Calculated properties

RPBE//r2SCAN+rVV10 run on amorphous ZrF₄, reaction Zr* + 4 F* + 3 Sn(acac)2(g) → Zr vacancy + ZrF(acac)3(g) + 3 SnF(acac)(g) at a top Zr atom (originally bonded to 6 F), surface unit cell of 1.39 nm² (remark: r2SCAN+rVV10 missed its lab check on which materials etch; one site of one small amorphous model) finished: net reaction energy per atom removed = 0.70 eV
RPBE//r2SCAN+rVV10 run on m-ZrO₂(-111) fluorinated to 18.0 F per nm², reaction Zr* + 4 F* + Sn(acac)2(g) → Zr vacancy + ZrF3(acac)(g) + SnF(acac)(g) at a top Zr atom (originally bonded to 6 F; already out on the surface, 6.4 Å from its lattice site), for a reconstructed variant of the surface, lateral cell area 1.33 nm² (remark: r2SCAN+rVV10 missed its lab check on which materials etch; the surface has many rebuilt forms, and lower ones may exist; the surface is metastable, as it has a lower form) finished: net reaction energy per atom removed = 0.44 eV